Calculated properties

DFT (PBEsol) gives ordered SrHf0.5Ti0.5O3 (Pmm2, orthorhombic) (+3% biaxial strain in the (010) plane, other dimensions held) an elastic strain energy of 22.37 meV per atom and an average of the two in-plane principal stresses (tension taken as positive) of 8.715 GPa.